Calculated properties

gas-phase ion-pair formation e⁻ + 1-C6H12 → CH2CHCH2CH2⁺ (rearranged) + C2H5⁻ + e⁻, parent molecule: 1-hexene
functional: B2GP-PLYP-D3(BJ)//ωB97X-D3(BJ)
remark: not checked against measurements
thermochemical threshold energy at 0 K: 10.53 eV